Calculated properties

crystal, symmetry, functional, volume per atom [A^3/atom]
ordered Ca₀.₂₅Sr₀.₇₅S, P4/mmm, rSCAN, 26.5
In3BN2P2, P-4m2, r²SCAN, 16.8